Computed values

We ran r2SCAN+rVV10 on MgAl2GeN4 (I-42m) and found that its ρ is 3.91 g/cm³, its formation energy with respect to competing phases is 37 meV per atom and its E_coh per atom is 5.27 eV/atom. We ran r²SCAN on FePd2 (I4_1/amd) and found that its ρ is 10.49 g/cm³, its formation energy with respect to competing phases is 19 meV per atom, its E_coh per atom is 4.43 eV/atom and its D(EF) is 0.64 per eV per atom. When ordered ZnTe0.8Se0.2 (I-4) is calculated with r2SCAN+rVV10, the ρ is 5.66 g/cm³, the formation energy with respect to competing phases is 9 meV per atom and the E_coh per atom is 2.70 eV/atom. When LiGaCl4 (lithium tetrachlorogallate) (P2_1/c) is calculated with r²SCAN, the ρ is 2.45 g/cm³, the formation energy with respect to competing phases is -43 meV per atom and the E_coh per atom is 3.21 eV/atom.